{"formula": "B1 Ge6 In8 O28 P1(120) surface", "sg": "Cm, no. 8", "xc": "r2SCAN", "surface energy γ [J m-2]": 1.10}
{"formula": "Sr3Zn3Te2O12", "sg": "Ia-3d", "case": "(110) surface", "xc": "r²SCAN+rVV10", "surface energy γ [J m-2]": 2.07}
{"formula": "Hf1 N2 Y1(110) surface", "sg": "P4/mmm, no. 123", "xc": "r2SCAN", "surface energy γ [J m-2]": 1.21}
{"formula": "cesium magnesium phosphate(011) surface", "sg": "Pnma, no. 62", "xc": "r2SCAN", "surface energy γ [J m-2]": 0.69}
{"formula": "Rb16K15InO8Cl16", "sg": "Cm", "case": "(100) surface", "xc": "r²SCAN+rVV10", "surface energy γ [J m-2]": 0.26}
{"formula": "In1 Li1 S5 Zn3(3-11) surface", "sg": "P1, no. 1", "xc": "r2SCAN", "surface energy γ [J m-2]": 0.59}
{"formula": "Al7 Li3 Mg1 Sb4 Te8 Zn1(010) surface", "sg": "P1, no. 1", "xc": "r²SCAN+rVV10", "surface energy γ [J m-2]": 0.30}
{"formula": "tellurium hexafluoride(10-14) surface", "sg": "R-3, no. 148", "xc": "r²SCAN+rVV10", "surface energy γ [J m-2]": 0.12}
{"formula": "VRe4B3", "sg": "I4/mcm", "case": "(213) surface", "xc": "PBEsol", "surface energy γ [J m-2]": 2.98}
{"formula": "Ag5 In4 Li5 O20 Sc6(111) surface", "sg": "C2/m, no. 12", "xc": "r2SCAN", "remark": "may be polar", "surface energy γ [J m-2]": 1.14}
{"formula": "Al1 Hf1 Pt5(001) surface", "sg": "P4/mmm, no. 123", "xc": "r2SCAN", "surface energy γ [J m-2]": 1.97}
{"formula": "In2 S4 Sn1(100) surface", "sg": "Pnma, no. 62", "xc": "r²SCAN+rVV10", "surface energy γ [J m-2]": 0.51}
{"formula": "NaCuHfSe3", "sg": "Pnma", "case": "(101) surface", "xc": "r2SCAN", "surface energy γ [J m-2]": 0.40}
{"formula": "B1 O4 V1(100) surface", "sg": "I-4, no. 82", "xc": "r2SCAN", "surface energy γ [J m-2]": 0.27}
{"formula": "TaO", "sg": "C2/m", "case": "(100) surface", "xc": "r2SCAN", "surface energy γ [J m-2]": 1.42}
{"formula": "Ac1 Cl1 S1(010) surface", "sg": "Pbca, no. 61", "xc": "r²SCAN+rVV10", "surface energy γ [J m-2]": 0.43}